{"compound": "LiBa2(HF2)F4", "space_group": "Amm2", "method": "G0W0 with spin-orbit coupling", "calculated VBM–CBM gap [eV]": 10.4}
{"compound": "antifluorite dilithium polonide", "method": "HSE06", "calculated VBM–CBM gap [eV]": 2.7}